| formula | space group | system | functional | remark | surface energy γ [J/m2] |
|---|---|---|---|---|---|
| BaNCOI | Pnma | (001) surface plane, 11.8 Å slab | HSE06 | - | 0.27 |
| InAg₈ | I4/mmm | (100) surface plane, 17.3 Å slab | vdW-DF2 | doubtful: it includes the strain energy of another functional's geometry | 0.71 |
| Ru₂NdGe₂ | I4/mmm | (100) surface plane, 8.4 Å slab | r²SCAN+rVV10 | doubtful: it includes the strain energy of another functional's geometry | 2.23 |
| Au₄Mg₅Ge | P4/mmm | (110) surface plane, 9.2 Å slab | PBEsol | - | 0.93 |
| Ga₆ZnCa₂ | C2/m | (110) surface plane, 10.1 Å slab | PBEsol | doubtful: the cells may differ in a second way, such as a distortion that only some of them made, so their differences needn't come from the stated change | 0.90 |
| HgAs₂ | P3̄m1 | (101̄1) surface plane, 13.9 Å slab | PBEsol | - | 0.52 |
| Ca4Mg | I4/m | (100) surface, 9.6 Å film | HSE06 | doubtful: it includes the strain energy of another functional's geometry | 0.57 |
| Sn₂AuSb | R3̄m | (101̄0) surface plane, 7.3 Å slab | optB86b-vdW | doubtful: it includes the strain energy of another functional's geometry | 0.58 |
| In₅S₇ | C2/m | (110) surface plane, 10.8 Å slab | r2SCAN | - | 0.40 |
| SnCd₂Cs₂Te₄ | C2/m | (010) surface plane, 9.3 Å slab | PBEsol | - | 0.29 |
| Al₂Ga₂P₃As | P3m1 | (112̄0) surface plane, 3.9 Å slab | r2SCAN | - | 0.68 |
| ReCsF₆ | R3̄ | (112̄0) surface plane, 4.0 Å slab | PBEsol | - | 0.07 |
| LuPb2 | I4/mmm | (100) surface, 7.7 Å film | PBEsol | - | 0.89 |
| Ni₃Fe₂Mn | P4/nmm | (100) surface plane, 10.4 Å slab | SevenNet-0 (machine-learned potential) | - | 1.73 |
| Ti₂HfSiC₄ | P3m1 | (112̄0) surface plane, 6.7 Å slab | PET-MAD-S 1.6 (machine-learned potential) | - | 1.97 |
| AlGa₂PAs₂ | Imm2 | (010) surface plane, 5.9 Å slab | r2SCAN | - | 0.77 |